Simulation summary

Crystal, Symmetry, System, Theory, Result
alpha-LiAlO2, -, uniaxial [0001] strain of +1%, PBE+D3(BJ), lowest optical phonon at the zone centre (negative if imaginary) 265.3 cm⁻¹
Al2AsSb, #156, -, DFT (r2SCAN), lowest optical phonon at the zone centre (negative if imaginary) 37.09 cm⁻¹
wurtzite GaAs, -, "biaxial ε∥ = +1.5%, (0001) plane", PBEsol+D3, lowest optical phonon at the zone centre (negative if imaginary) 50.71 cm⁻¹
Bi2Te3, -, "2D slab, biaxial in-plane strain ε = +1%", SevenNet-l3i5 (machine-learned potential), lowest optical phonon at the zone centre (negative if imaginary) 29.05 cm⁻¹
cubic AlN, #216, "biaxial ε∥ = -1%, (111) plane", DFT (r2SCAN), lowest optical phonon at the zone centre (negative if imaginary) 673.3 cm⁻¹
PbBe4SSe4, #44, -, PET-MAD-S 1.6 (machine-learned potential), lowest optical phonon at the zone centre (negative if imaginary) 23.57 cm⁻¹
In3GaSb2As2, #115, -, DFT-PBEsol, lowest optical phonon at the zone centre (negative if imaginary) 27.19 cm⁻¹
Li4RuCo3O8, #166, -, CHGNet 0.3.0 (machine-learned potential), lowest optical phonon at the zone centre (negative if imaginary) 122.2 cm⁻¹
Pb2HfZrO6, #123, under an applied pressure of 6 GPa, MACE-MPA-0+D3(BJ) (machine-learned potential), lowest optical phonon at the zone centre (negative if imaginary) -117.2 cm⁻¹
Sr3NbRu2O9, #65, -, MACE-MPA-0 (machine-learned potential), lowest optical phonon at the zone centre (negative if imaginary) -65.77 cm⁻¹
Ga4Al2N3Sb3, #8, -, PET-MAD-S 1.6 (machine-learned potential), lowest optical phonon at the zone centre (negative if imaginary) -51.13 cm⁻¹
LiFeBiNbO6, Pm, -, CHGNet 0.3.0 (machine-learned potential), lowest optical phonon at the zone centre (negative if imaginary) 55.88 cm⁻¹
Cd3ZnS3Se, #160, -, PET-OMat-S+D3(BJ) (machine-learned potential), lowest optical phonon at the zone centre (negative if imaginary) 47.01 cm⁻¹
In5Ga2P4As3, R3m, -, PET-OMat-S (machine-learned potential), lowest optical phonon at the zone centre (negative if imaginary) 27.81 cm⁻¹
cubic Na2S, -, "biaxial ε∥ = +1%, (001) plane", DFT-PBE, lowest optical phonon at the zone centre (negative if imaginary) 177.6 cm⁻¹; mean electronic relative permittivity 3.490; long-wavelength refractive index (mean over directions) 1.868; birefringence (extraordinary less ordinary index) 0.000
hexagonal-diamond Ge, -, uniaxial [11-20] strain of +2.4%, DFT (r2SCAN), lowest optical phonon at the zone centre (negative if imaginary) 55.24 cm⁻¹